Computed values

PBE0 run on rhombohedral WSTe (space group R3m, #160), pressurized to 1 GPa finished: computed band-gap energy = 1.50 eV